* Al2Y in Fd-3m, no. 227, 0.2 at.% Y-rich: r2SCAN + dilute-defect thermodynamics (remark: this method missed its lab check on diffusion in compounds) sum of effective vacancy formation energy and migration energy for diffusion via Al vacancies at 300 °C 1.98 eV, sum of effective vacancy formation energy and migration energy for diffusion via Y vacancies at 300 °C 3.74 eV, Arrhenius activation energy of Al antisite-vacancy pair diffusion at 300 °C, including defect formation and migration 8.60 eV, Arrhenius activation energy of Y antisite-vacancy pair diffusion at 300 °C, including defect formation and migration 2.04 eV, effective Ea of diffusion by the divacancy mechanism at 300 °C, sum of formation and migration energies 4.77 eV, effective activation energy for diffusion via the Al interstitial at 300 °C (formation + migration) 4.83 eV
* GaBr2(C2H4) + Br⁻ channel of DEA to gaseous GaBr3(C2H4): r2SCAN-D4//ωB97X-D3(BJ) (remark: not checked against measurements) thermochemical reaction threshold ΔE(0 K) 0.06 eV
* bare Mo(110), reaction GaCl3 → Ga* + Cl* + Cl* + Cl* (in which further bonds part too), 1.12 nm² cell: rev-vdW-DF2//r2SCAN+rVV10 (remark: not checked against measurements; other bonds change too) annealed-surface reaction energy, separated reactants to adsorbed products -5.10 eV
* a-SiO2 (4.1 OH/nm²), Si atom (in C4H12NSi; bonded to N and 2 C, and to O of the surface) of the adsorbed product of the step O-H* + SiMe2(NMe2)2 → O-SiMe2(NMe2)* + HNMe2, θ = 0.69 nm⁻²: HSE06 ΔSCF on r2SCAN+rVV10 geometries (remark: its lab check passed, but had no case like this; one small patch, and a learned potential made the glass; the surface is metastable, as it has a lower form; the product may have lower forms) Si 2p3/2 binding energy (referenced to the vacuum level of the adsorbate-free surface, calibrated to one measured line) 107.18 eV, Si 2p3/2 binding energy shift relative to the substrate peak -1.73 eV
* intermediate in the aqueous oxidation of the Si-C bond of SiF3-CH3 (a cluster model of a low-k organosilicate) by peracetic acid, 3 further explicit waters, etchant at 1 mol/L, multistep oxidation; at this point: adduct: B3LYP-D4/C-PCM r(Si–C_leaving) 1.884 Å
* gas-phase reaction HfCpCl3 + cyclo[CH2SiH2CH2SiH2] → Hf(CH2SiH2CH2SiH2(cyclo[CHCHCHCHCH]))Cl3, second reactant: a molecular model of a carbosilane ring of two Si; surface modeled: a low-k organosilicate: PBE0-D3(BJ)//ωB97X-D3(BJ) (remark: not checked against measurements; the new group bends back onto the metal, which a surface may not allow) ΔrH(298 K) 66.8 kJ/mol
* exchange reaction NbCl5(g) + Al(C2H5)3(g) → Nb(C2H5)Cl4(g) + Al(C2H5)2Cl(g): r2SCAN-D4//ωB97X-D3(BJ) (remark: not checked against measurements) relative enthalpy ΔH of the singlet TS in step 2 of 2 at 298 K (separated reactants as zero) -64.2 kJ/mol
* HfO2:Gd (12.5 cat%) in the monoclinic P21/c phase with compensating V_O on 3.12% of sites, fully relaxed, single Hf28Gd4O62 SQS: r2SCAN+rVV10 calculated density 9.777 g cm⁻³, effective polar-mode frequency 332 1/cm
* Si-doped rutile TiO2 (1 Si replacing Ti in 8 formula units), (001) film at +2% biaxial strain, space group C2, the ideal rutile cell's axes a ≤ b, single domain at 0 K and fixed strain: LDA (remark: the same calculation in r2SCAN+rVV10 missed its lab check; functionals disagree on how polar it is; the cell is polar, so this may be a frozen ferroelectric's response; undoped rutile TiO2 comes out much too soft) lowest principal static dielectric constant 62.5, intermediate principal component of the diagonalized static dielectric tensor 145, max. principal static k-value 181
* bare Cu(111), dichlorobis(cyclopentadienyl)hafnium adsorbed on a full inhibitor layer of aniline (bound by aniline → C6H6N* + ½ H2; 5.4 per nm²), 1.48 nm² cell, gas at 10 Pa: transition-state theory on r2SCAN+rVV10 (remark: not checked against measurements; with estimated vibrations) common logarithm of the fraction of sites occupied by the intact molecule at equilibrium at 250 °C, disregarding reactions -10.1
* hydroxylated α-Al2O3(0001) (15.3 bridging OH/nm²), Br atom (bonded to Sn; accepting an H bond from O; one of 4 alike) of intact adsorbed SnBr4, θ = 0.73 nm⁻²: PBEsol ΔSCF on r2SCAN+rVV10 geometries (remark: not checked against measurements; a bond of the surface opens; less sure, as electrons probably drifted into a level that the hole pulls down) chemical shift ΔEb of the bromine 3d5/2 binding energy relative to bromine bonded to tin in SnBr4 vapour -2.62 eV
* Mo3Al in Pm-3n, no. 223, Mo lattice sites left vacant at random, 12.0 defects per 100 lattice sites, i.e. 16% of the Mo sublattice, static lattice, directionally averaged: LDA + Kubo-Greenwood on PBEsol geometries (remark: not checked against measurements) residual resistivity ρ0 153 uOhm cm, ρ_res/c (c = defect concentration) 13 μΩ cm per % of sites
* addition MoO2I2(g) + NH3(g) → Mo(NH2O)(OH)I2(g): ωB97X-D3(BJ) ΔSr(T = 298 K, P = 1 bar) -130.6 J/(mol K), ΣZPE(products) − ΣZPE(reactants) 12.0 kJ/mol
* CO adsorbed on the O-precovered Al-terminated θ-CuAl2(001) surface (10.9 O atoms/nm²), slab cell with a surface area of 1.46 nm²: rev-vdW-DF2 (remark: the surface itself rearranges; the layer rearranges into a higher form than its reference, and a lower one may exist; an adsorbed state may be short-lived; the layer has a lower arrangement that the search missed; may include a further rebuilding of the surface) net charge of the adsorbed species by Bader analysis -2.26 e, work function change upon adsorption, ΔΦ -0.09 eV, highest harmonic wavenumber of the adsorbate 994 1/cm
* amorphous TiO2 with 4.1 OH per nm², reaction [C6H5N]H* + Ti(NMe2)4 → [C6H5N]Ti(NMe2)3* + HNMe2 (Ti(NMe2)4 = tetrakis(dimethylamido)titanium) at a full inhibitor layer of aniline (bound by aniline + OH* → C6H6N* + H2O; 2.7 per nm²), 1.46 nm² cell: HSE06-D3(BJ)//r2SCAN+rVV10 (remark: not checked against measurements; one patch of a glass that a learned potential made) ΔETS (vs. separated reactants) -0.01 eV, activation barrier from the adsorbed state 1.30 eV, E(adsorbed products) − E(separated reactants) -1.41 eV, reaction energy from the separated reactants to the separated products -1.07 eV
* beta-Si3N4 in P63/m, C on N's site next to a vacancy of N, charge -1, spin 1/2, on the N site with 3 Si at a mean 1.73 Å and the N site with 3 Si at a mean 1.74 Å, about Cs symmetry, nucleus: N with 3 Si at 1.73 to 1.74 Å, 4.16 Å from the atom with the most spin, mean of 2 alike: HSE06 isotropic part of the nitrogen-14 hyperfine tensor 2.19 MHz, ¹⁴N anisotropic hyperfine constant b (A∥ = a + 2b) 0.20 MHz, CQ(¹⁴N) -2.35 MHz, ηQ 0.15, Voronoi atomic spin population ρ 0.004 electrons, integrated s spin density inside the atomic PAW sphere 0.001 electrons
* wurtzite AlN with 4.17% B on the cation sublattice, (0001) thin film under +2% biaxial strain, one quasirandom Al46B2N48 supercell, monodomain state: r²SCAN (remark: not checked against measurements) stress-form piezoelectric constant (e33) 1.84 C/m², stress-form piezoelectric constant (e31) -0.43 C/m², stress-form piezoelectric constant (e15) -0.09 C/m², clamped-film piezoelectric coefficient e31,f -1.02 C/m²
* GeCl2(NH2) + Cl⁻ channel of DEA to gaseous GeCl3(NH2): PBE0-D3(BJ)//ωB97X-D3(BJ) (remark: not checked against measurements) thermochemical reaction threshold ΔE(0 K) 0.27 eV
* CHNH* → CNH* + H* on the Si-terminated tetragonal MoSi2(112) surface: harmonic transition-state theory on RPBE//rev-vdW-DF2 log10(kf/s⁻¹) at 200 °C 2.7, log10(kf/s⁻¹) at 300 °C 4.5, log10(kf/s⁻¹) at 400 °C 5.8, log10 of the site-normalized backward rate constant in s⁻¹ at unit coverages, 300 °C 3.9
* 4H-carborundum, substitutional Sc on the Si site complexed with a Si-on-C antisite, 4H polytype, charge 0, C3v symmetry, atom: the defect's Si, with 3 Si and 1 Sc as neighbours: r²SCAN largest wavenumber from the one-atom partial Hessian (rest of the lattice frozen) 480 1/cm, single-atom vibrational frequency along the axis of intermediate stiffness with all other atoms frozen 479 1/cm, Einstein wavenumber along the softest principal axis (all other atoms fixed) 394 1/cm
* gaseous SiF(NH2)2, name: diamidofluorosilicon: ωB97M-V//ωB97X-D3(BJ) contribution of silicon 3p atomic orbitals to the molecular orbital that loses an electron on vertical ionization 35 %, contribution of silicon 3s atomic orbitals to the molecular orbital that loses an electron on vertical ionization 26 %, contribution of nitrogen 2p atomic orbitals to the molecular orbital that loses an electron on vertical ionization 20 %, contribution of fluorine 2p atomic orbitals to the molecular orbital that loses an electron on vertical ionization 6 %, fraction of the vertically ionized orbital outside the occupied free-atom shells 6 %, rms radius of the hole orbital for vertical ionization 1.6 Å
* a-HfO2 (6.7 OH/nm²), tetrakis(dimethylamido)hafnium adsorbed on a full inhibitor layer of iodoethane (bound by EtI → C2H5* + I*; 1.7 per nm²), less one molecule per cell,, in-plane cell area 1.19 nm²: transition-state theory on optB88-vdW//r2SCAN+rVV10 (remark: not checked against measurements; one patch of a glass that a learned potential made; with estimated vibrations) Arrhenius E_des for intact molecular desorption at 250 °C 1.55 eV, log10 of the molecular desorption rate constant in s⁻¹ at 150 °C 4.4, log10 of the molecular desorption rate constant in s⁻¹ at 250 °C 7.9, log10 of the molecular desorption rate constant in s⁻¹ at 350 °C 10.3
* trinickel silicide in Pm-3m, no. 221, missing Si atom: RPBE + defect scattering theory (remark: not checked against measurements; may not be converged with the cell's size; it's magnetic in only some functionals) dρ_0/dc (c → 0) 39.4 μΩ cm per at.%
* underdense amorphous InGaZnO4 of density 5.24 g/cm³, Ga atom (with a share of the trapped electrons; neighbours O at 1.88, 1.91 and 1.93 Å; nearest metal Zn at 2.51 Å; 1.46 Å from the defect) at an O vacancy (charge 0; the missing O was bonded to 1 In, 1 Ga and 1 Zn; nearest metals Ga at 1.5 Å, Zn at 1.7 Å, In at 2.3 Å, Zn at 3.0 Å and Zn at 3.2 Å): r2SCAN ΔSCF (remark: not checked against measurements; a learned potential made the glass; the structure isn't a minimum in HSE06) Ga 2p core-level binding energy shift relative to the Ga average in the defect-free film -0.39 eV